amorphous Al₂O₃ with 7.2 F/nm², top Al atom (originally bonded to 2 O and 2 F) carrying 2 Me2amd (the surface has 2 F fewer; Me2amd = N,N'-dimethylacetamidinate), 1.11 nm² slab cell; r2SCAN+rVV10 (remark: crowded by its periodic images; one patch of a glass that a learned potential made; the surface is metastable, as it has a lower form); Bader charge of the Al atom: 2.56 e; Σq_Bader over the ligands: -1.62 e; outward relaxation of the Al atom: 0.71 Å; shortest Al–surface bond length: 1.84 Å; number of unbroken bonds between the Al atom and the surface: 2
Mo(110), with half a layer of O in threefold hollows (2×1), O atom (bonded to 2 H, and to Mo of the surface) of intact adsorbed H2O, coverage 0.89 per nm²; RPBE ΔSCF on r2SCAN+rVV10 geometries; BE(O 1s) relative to the Fermi edge with single-line experimental calibration: 533.84 eV
silicon–titanium neutral-atom pair in isolation, lowest state found, E(AB) − E(A) − E(B); scalar-relativistic MP2 (remark: not checked against measurements); V(r = 1.8 Å): -0.457 eV; V(r = 2 Å): -2.281 eV
Si2N2O in Cmc21, O on N's site, charge +1, atom: N with 3 Si at 1.70 to 1.74 Å, 2.8 Å from the defect; PBEsol ΔSCF on r2SCAN geometries (remark: such values missed their lab check); N 1s core-level shift relative to the perfect crystal: 0.91 eV
an isolated pair of neutral Ne and Y atoms, lowest electronic state found, head-on collision, by centre-of-mass energy; scalar-relativistic r2SCAN (remark: not checked against measurements); turning-point distance for a collision energy of 1000 eV: 0.4645 Å; turning-point distance for a collision energy of 3000 eV: 0.3032 Å
symmetric (221)[1-10] tilt GB (Σ = 9) in CsCl-type NiAl decorated with N interstitials, segregant areal density 4.06 nm^-2; LAK + Landauer transport (remark: the same calculation in r2SCAN missed its lab check on pure metals' clean boundaries; a lower structure may exist; may not be converged); segregation-induced change in GB specific resistance: 0.62 fΩ m²; RA product: 1.80 fΩ m²; average reflection probability R: 65.5 %; areal Landauer conductance: 0.3645 ×10¹⁵ S/m²
low-cristobalite SiO₂(101) (single-silanol coverage: 4.9 nm⁻²), band of the bend of CH bonded to two C and Ru (mixed with the C-C stretch of CH bonded to two C and Ru; wag of CH2 bonded to two C; the 2nd highest in wavenumber of 5 such; one mode per cell) at the reacting site after the step O-H* + Ru(EtCp)(dmpd) → O-Ru(EtCp)* + Hdmpd (dmpd = 2,4-dimethylpentadienyl), 1.6 nm² per periodic cell; r2SCAN+rVV10 (remark: such values missed their lab check in r2SCAN+rVV10; the product may have lower forms); wave number (harmonic): 1329 cm⁻¹
reaction Rh(acac)(cod)* → Rh(cod)* + acac* on Rh(111) precovered with 3.8 NH per nm², 1.57 nm² cell, acac: acetylacetonate, cod: 1,5-cyclooctadiene; rev-vdW-DF2 (remark: this method missed its lab check on clean surfaces' barriers; DFT didn't follow the whole path); reaction barrier measured from the adsorbed reactant: 0.35 eV
the gas-phase dissociation GaBr3(CO)⁺ → GaBr3⁺ + CO; ωB97M-V//ωB97X-D3(BJ) (remark: not checked against measurements); ΔE of dissociation at 0 K: 0.65 eV
bromine–zirconium neutral-atom pair in isolation, lowest-energy state found, ratio of the interatomic potential to the unscreened nuclear repulsion; scalar-relativistic r2SCAN (remark: not checked against measurements); screening function at an interatomic distance of 0.7 Å: 0.0235; screening function at an interatomic distance of 0.8 Å: 0.0167; screening function at an interatomic distance of 0.9 Å: 0.0122
polar orthorhombic (Pca21) HfO₂ with Sc on 6.25% of the cation sites and compensating vacancies on 1.56% of the O sites, (111) film, in-plane biaxial strain +2%, a single quasi-random Hf₃₀Sc₂O₆₃ configuration; r2SCAN+rVV10 (remark: not checked against measurements); a: 5.269 Å; lattice constant b: 5.056 Å; c-axis length: 5.094 Å
rocksalt-structured AlN with 25% of its cation sites taken by Zn and 25% by Ti, fully relaxed Al₂₄Zn₁₂Ti₁₂N₄₈ supercell, one special quasi-random structure; DFT-PBEsol (remark: the same calculation in r2SCAN+rVV10 missed its lab check); energy above the wurtzite phase: 155.7 meV per formula unit